First-principles data

| Formula | Space group | System | Method | Remark | Result |
|---|---|---|---|---|---|
| calcium lanthanum ruthenium oxide (CaLaRu₂O₆) | Fm-3m, no. 225 | - | BLYP | doubtful: it includes the strain energy of another functional's geometry | E_form -2.10 eV/atom |
| GaBP2 | R3m | +1% biaxial strain in the (0001) plane | DFT (LDA) | - | computed lowest direct bandgap 1.060 eV |
| indium gallium telluride (InGaTe₃) | - | isolated sheet | DFT-PBE | - | computed band gap 0.16 eV |
| beta-brass (CuZn) | - | -3.6% (110) biaxial strain | DFT-PBE | - | electronic density of states near the Fermi level (within about 0.2 eV) 0.245 states/eV per atom; ⟨vF⟩ 13.16 10⁵ m/s; strain energy Es 26.54 meV/atom; mean in-plane normal stress in the tension-positive convention -10.10 GPa |
| Ga₃AlB₂N₆ | Cm, no. 8 | 8 GPa | HSE06@PBE | - | computed band gap 4.39 eV |
| iridium silicide (IrSi₂) | Fm-3m, no. 225 | [001] axis strained uniaxially by -2.4% | DFT-r2SCAN | - | computed band gap 0.00 eV |
| magnesium copper oxide (MgCu₄O₅) | R3m, no. 160 | - | MACE-MPA-0 (machine-learned potential) | - | frequency of the lowest Γ-point optical mode (negative values denote imaginary frequencies) 36.16 cm⁻¹ |
| layered perovskite RbLaTa₂O₇ | - | +2% (110) biaxial strain | DFT-r2SCAN | - | strain component in the direction normal to (110) -1.132 % |
| sodium tantalum niobium oxide (Na₂TaNbO₆) | R3, no. 146 | +0.75% (0001) biaxial strain | DFT-PBE | doubtful | hole effective mass (harmonic mean over directions) 2.733 mₑ |
| titanium molybdenum silicide (TiMoSi₄) | Amm2, no. 38 | - | DFT-PBE | doubtful: it includes the strain energy of another functional's geometry | E_form -0.32 eV/atom |
| NaCrSe2 | R-3m | -1.5% uniaxial strain along [1-100] | DFT-PBEsol | - | computed band gap 0.68 eV |
| Cu2BiSbO4 | P21/m | - | SevenNet-0+D3(BJ) (machine-learned potential) | - | E_form -0.80 eV/atom |